PBEsol on r2SCAN+rVV10 geometries predicts that Ruddlesden-Popper-type Ca2TiO4 (Pbca phase, (001) film at a biaxial misfit strain of 0%, ideal RP parent-cell axes with a ≤ b) (remark: not checked against measurements) has a mean Ca Born charge Z* parallel to a of 2.32 e, a bb component of the Born effective charge tensor averaged over Ca sites of 2.32 e, an avg. Ca Born effective charge (BEC, cc component) of 2.68 e, a mean Ti Born charge Z* parallel to a of 6.82 e, a bb component of the Born effective charge tensor averaged over Ti sites of 6.82 e and an avg. Ti Born effective charge (BEC, cc component) of 5.22 e.
rev-vdW-DF2//r2SCAN+rVV10 gives the reaction Zr(HCOO)4* → Zr vacancy + Zr(HCOO)4(g) at a top Zr atom (originally bonded to already come out onto the surface, 6.4 Å from its site, and has 6 F) on ZrO2(-111) (monoclinic, fluorinated surface, 18.0 F/nm²) (restructured surface, 1.33 nm² supercell) (remark: not checked against measurements; includes a rearrangement of the surface; the surface has many rebuilt forms, and lower ones may exist; the surface is metastable, as it has a lower form) an etch product desorption energy of 3.24 eV.
transition-state theory on r2SCAN+rVV10 gives the etch step (*Si)SiH2Cl + HF(g) → *SiH + SiH2ClF(g) (HF breaking the last Si-Si back bond) on Si(111) covered by 1 ML H (one per top Si atom) (simulation cell with a 1.15 nm² cross-section parallel to the surface) (remark: this method missed its lab check on barriers) a log10 of the rate per vacant site in s⁻¹ for barrier crossing from the gas phase, 1 Torr and 25 °C of -17.1, a log10 of the rate per vacant site in s⁻¹ for barrier crossing from the gas phase, 1 Torr and 250 °C of -8.7, a log10 of the rate per vacant site in s⁻¹ for barrier crossing from the gas phase, 1 Torr and 600 °C of -4.1, a common logarithm of the elementary-step rate constant in s⁻¹ at 25 °C, referenced to the adsorbed state of -11.7 and a common logarithm of the elementary-step rate constant in s⁻¹ at 250 °C, referenced to the adsorbed state of -1.8.
r2SCAN+rVV10 gives one rhenium atom on an unsupported 1H-WS2 monolayer with a pair of sulfur vacancies stacked directly above one another in the two faces (remark: this method missed its lab check; a second code binds it more weakly) an E_ads at the most favorable site, referenced to the isolated atom, positive for binding of 4.33 eV and a transition-state energy for penetration relative to the free atom of -1.40 eV.
transition-state theory on rev-vdW-DF2//r2SCAN+rVV10 gives the reaction [C2H3O2]* + Hf(OiPr)4 → OiPr* + [C2H3O2]Hf(OiPr)3 (Hf(OiPr)4 = tetraisopropoxohafnium) at a full inhibitor layer of acetic acid (bound by AcOH + NH2* → C2H3O2* + NH3; 4.3 per nm²), less one molecule per cell, on amorphous Si3N4 with 4.3×10¹⁴ cm⁻² NH2 and 4.3×10¹⁴ cm⁻² NH (surface cell area 1.16 nm², p = 10 Pa) (remark: not checked against measurements; crowded by its periodic images; from a constrained structure, not a true saddle; its edge-sharing tetrahedra may be unusually reactive; one patch of a glass that a learned potential made; the slab has a lower form; with estimated vibrations) a log10 of the net turnover frequency in s⁻¹ at 150 °C, neglecting competing reactions of -17.1, a log10 of the net turnover frequency in s⁻¹ at 250 °C, neglecting competing reactions of -15.0 and a log10 of the net turnover frequency in s⁻¹ at 350 °C, neglecting competing reactions of -13.6.
r2SCAN-D4//PBE0-D3(BJ) predicts that the gas-phase reaction AlH2(NiPr2) → AlH3 + iPrN=CMe2 (remark: not checked against measurements; the saddle lies below the separated products) has a single-step enthalpy barrier at 298 K of 105.5 kJ mol⁻¹.
a collision-limit estimate on PBE0-D3(BJ) predicts that the gas-phase reaction V(vinyl)4 → V(vinyl)3 + vinyl (remark: not checked against measurements) has an upper bound on log10(k∞/s⁻¹) at 200 °C of -4.0, an upper bound on log10(k∞/s⁻¹) at 300 °C of 0.0 and an upper bound on log10(k∞/s⁻¹) at 400 °C of 2.8.
RPBE on r2SCAN geometries predicts that Ru diffusion via vacancies in TiAlN2 (space group I4_1/amd, #141) (ordered alloy, substitutional on the N site, paired with a N vacancy) (remark: not checked against measurements) has a solute–vacancy binding enthalpy at 0 K (positive when the pair is bound) of 1.14 eV.
r2SCAN+rVV10 gives a supported Cu_6 cluster on bare m-HfO2(-111) (unreacted on the surface) (remark: this method missed its lab check) an energy of the heaped or upright form less the flat-lying form of 0.48 eV.
rev-vdW-DF2 on r2SCAN+rVV10 geometries gives the reaction Ti-O + H2O → Ti-OH + H-O of one molecule with one Ti-O bond in amorphous SrTiO3 network (one representative 1.78 Å bond forming angles of 99°, 108° and 133° at O, with 4 O ligands on the attacked Ti and 1 Ti and 3 Sr on the leaving O) (remark: barely checked against measurements; a learned potential made the glass; other bonds change too; probably about 0.2 eV too low, to judge by coupled cluster on molecules; the search is unsure in glasses with a metal; includes the molecule's move from another atom, where it may react more easily; the attacked bond doesn't fully break) an activation energy relative to the molecule's lowest-energy state next to the bond of 1.21 eV.
r2SCAN-D4//ωB97X-D3(BJ) predicts that the gas-phase dissociation H3PO3 → PO(OH)2 + H (parent molecule: phosphonic acid) (remark: not checked against measurements) has a bond dissociation energy at 0 K of 3.70 eV.
r2SCAN+rVV10 gives Al-doped ferroelectric orthorhombic HfO2 (Pca2_1, 12.5% of cation sites) with charge-compensating vacancies on 3.12% of the O sites and the dopants successively filling adjacent cation planes perpendicular to the a axis (Hf28Al4O62 periodic cell, no epitaxial constraint, relaxed lattice) (remark: not checked against measurements; uncertain, as one strain is very soft) a Hill bulk modulus, BH of 180 GPa and a VRH shear modulus of 90 GPa.